formula, case, method, remark, result
the transition state of the gas-phase protolysis W(NH2)F5 + NH3 → W(NH2)2F4 + HF, singlet path, ωB97X-V, -, distance between the H and F atoms of the bond being made 1.00 Å; Mayer bond order (MBO) of the H–F bond being formed 0.76
the reactant complex of the gas-phase protolysis Rh(NH2)F5 + NH3 → Rh(NH2)2F4 + HF, doublet, ωB97X-D3(BJ), spin-contaminated, H-F bond distance (bond that forms during the reaction) 1.85 Å; H-F Mayer bond order (bond formed by the reaction) 0.07